Calculations on cubic aluminum phosphide with PBEsol on HSE06 bands with spin–orbit coupling yield a spherically averaged electron mobility μn (300 K) of 549.8 cm²/Vs, an average electron mobility in the strained plane at 300 K of 549.8 cm²/Vs, an electron drift mobility at 300 K, perpendicular to the strain plane of 549.8 cm²/Vs, a μh (300 K, directional average) of 103.6 cm²/Vs, a mean in-plane hole mobility at 300 K (plane of strain) of 103.6 cm²/Vs and a μh (300 K, perpendicular to the strained plane) of 103.6 cm²/Vs. As measured, it has an electron mobility of 80 cm²/(V s) (zincblende, 300 K, high purity).

With r²SCAN+SOC, we obtain for intermetallic SrCaLa₂Au (space group P4/mmm) a formation energy per atom of -0.25 eV per atom.

Calculations on the hafnium tantalum titanium nitride HfTaTi₂N₄ (space group Pmm2) with DFT (PBEsol) yield a formation energy per atom of -1.67 eV per atom.

With M11-L, we obtain for TlBiF4 (space group P4/mmm) a calculated Eg (direct) of 3.174 eV.